| Crystal | Functional | d$_{TS}$(Si-C), breaking bond [Å] | Magnitude of the imaginary frequency at the transition state in the rigid-slab approximation [1/cm] | q$_{Bader}$(ads) at the TS [e] | ZPE correction to E$_a$,fwd [eV] |
|---|---|---|---|---|---|
| cyclo[CH(SiH$_2$)CHCHCHCH](ad) → C5H5(ad) + SiH$_2$(ad) step on the Si termination of C49-TiSi$_2$(021) (unit cell with a < c < b) | rev-vdW-DF2 | 2.35 | 94 | -0.64 | -0.01 |